Eu1 Mn1 O1 Se1 (Cmc21, orthorhombic) | r2SCAN meta-GGA | me* 1.20 m0
Mn3 N9 Sr8 (P21/c, monoclinic) | r2SCAN meta-GGA | me* 3.90 m0
Ba(O2)3 (C2/c) | r2SCAN meta-GGA | me* 5.90 m0
Ca1 Ga2 O6 V1 (C2/c, monoclinic) | r²SCAN+U | me* 14.00 m0